Calculated properties

* titanium orthosilicate (F4̄3m, No. 216), vanadium at the silicon position, 1 in 4: PBEsol substitutional energy 1.94 eV
* MgLaRu₂Ge₂ (P4mm, No. 99), nickel at the ruthenium position, 1 in 8: r²SCAN+rVV10 substitutional energy 0.47 eV
* RbMgCrF6 (P312), Ni substituting for Cr, 1 in 6: r²SCAN+rVV10 (remark: doubtful: the run may have ended in a false, metastable or unconverged electronic or spin state) substitutional energy 4.71 eV
* NbTi₂Si₂C₅ (P3m1, No. 156), nitrogen at the carbon position (next to 3 Si and 1 Ti), 1 in 15: HSE06 substitutional energy -1.10 eV
* silicon dioxide (P1, No. 1), hydrogen at the oxygen position (site 3 of 8), 1 in 32: r2SCAN (remark: doubtful: it includes the strain energy of another functional's geometry) substitutional energy 6.76 eV
* cubic CaSiO3 perovskite (Pm-3m), V substituting for Si, 1 in 8: HSE06 (remark: doubtful: it includes the strain energy of another functional's geometry) substitutional energy 0.31 eV
* CaCuSn (Pnma), In substituting for Sn, 1 in 8: r²SCAN+SOC (remark: doubtful: it includes the strain energy of another functional's geometry) substitutional energy 0.38 eV
* MnBi₂GeS₆ (R3, No. 146), magnesium at the bismuth position (site 1 of 2), 1 in 6: SevenNet-l3i5 (machine-learned potential) (remark: not the ground state) substitutional energy -1.61 eV
* 2H-TaS2 (P63/mmc), I substituting for S, 1 in 16: optB86b-vdW (remark: doubtful: it includes the strain energy of another functional's geometry) substitutional energy 0.33 eV
* V₂Ru₃Ir₃ (P6̄m2, No. 187), copper at the iridium position, 1 in 9: PBEsol substitutional energy 1.09 eV
* Ti₃AuH₃ (Pm3̄n, No. 223), tungsten at the titanium position, 1 in 12: MS0 (remark: doubtful: it includes the strain energy of another functional's geometry) substitutional energy 1.93 eV
* ZrRhPdAu (Pmmm, No. 47), zinc at the palladium position, 1 in 8: r2SCAN substitutional energy 1.74 eV
* scheelite-type zirconium orthosilicate, ruthenium at the zirconium position, 1 in 4: r2SCAN substitutional energy 10.51 eV
* Na₃InCl₆ (R3̄, No. 148), tellurium at the chlorine position, 1 in 18: PET-OMat-S+D3(BJ) (machine-learned potential) substitutional energy 3.49 eV
* Zr2PdAl (P4/mmm), Hf substituting for Zr, 1 in 16: PBEsol substitutional energy 0.12 eV
* HfSnTe4 (Cmc21), Se substituting for Te (site 4 of 4), 1 in 24: LDA (remark: doubtful: it includes the strain energy of another functional's geometry) substitutional energy -0.39 eV
* niobium diboride (P3̄m1, No. 164), bismuth at the niobium position, 1 in 18: r²SCAN+SOC substitutional energy 9.09 eV
* epsilon-tantalum mononitride (P6̄2m, No. 189), lutetium at the tantalum position (6-fold site), 1 in 18: r²SCAN+rVV10 (remark: doubtful: it includes the strain energy of another functional's geometry) substitutional energy -0.82 eV
* La₅Pb₃C (P6₃/mcm, No. 193), nitrogen at the carbon position, 1 in 4: PBEsol substitutional energy -2.77 eV
* YV6Sn6 (P6/mmm), Sb substituting for Sn (6-fold site), 1 in 18: HSE06 (remark: doubtful: it includes the strain energy of another functional's geometry) substitutional energy -0.37 eV
* Cd₃STe₂ (P1, No. 1), arsenic at the tellurium position (site 1 of 4), 1 in 8: r2SCAN substitutional energy 1.48 eV
* 4H-germanium, substitutional molybdenum impurity (site 2 of 2), 1 in 32: r2SCAN substitutional energy 2.63 eV
* CaV3Sb4 (Fmmm), Sn substituting for Sb (6-fold site), 1 in 16: LDA (remark: doubtful: it includes the strain energy of another functional's geometry) substitutional energy -0.10 eV
* MgLaSn₂ (I4̄2m, No. 121), yttrium at the lanthanum position (12-fold site), 1 in 8: PBEsol substitutional energy 0.14 eV
* chalcopyrite silver aluminum diselenide (I4̄2d, No. 122), lead at the silver position, 1 in 10: HSE06 (remark: doubtful: it includes the strain energy of another functional's geometry) substitutional energy 1.99 eV
* LaZnSi (P6₃/mmc, No. 194), germanium at the silicon position, 1 in 12: r²SCAN+rVV10 substitutional energy -0.24 eV
* TiPd₆In (P4/mmm, No. 123), manganese at the titanium position, 1 in 4: MACE-MPA-0 (machine-learned potential) substitutional energy 1.84 eV
* Mg₂Zn₅Te₇ (Imm2, No. 44), copper at the zinc position (site 2 of 3), 1 in 10: PET-OMAD-S (machine-learned potential) substitutional energy 1.06 eV
* Ag₂SnTe₃ (Cc, No. 9), arsenic at the tellurium position (site 3 of 3), 1 in 18: r²SCAN+SOC (remark: doubtful: it includes the strain energy of another functional's geometry) substitutional energy 0.93 eV
* ZnIn₂ (Fm3̄m, No. 225), thallium at the indium position, 1 in 16: BLYP (remark: doubtful: it includes the strain energy of another functional's geometry) substitutional energy 0.22 eV
* Hf₂TiInC (P2/m, No. 10), sodium at the hafnium position, 1 in 12: r²SCAN+SOC (remark: doubtful: it includes the strain energy of another functional's geometry) substitutional energy 1.69 eV
* Ag₄Al₃ (I4mm, No. 107), lead at the aluminum position (site 1 of 3), 1 in 15: r2SCAN (remark: doubtful) substitutional energy 1.05 eV